DFT results

Crystal  Space group  Method  Incompressibility [GPa]
Hf6GaP2  P-62m  SevenNet-0 (machine-learned potential)  138
CuNiTa  P-6m2  PET-OMat-S (machine-learned potential)  189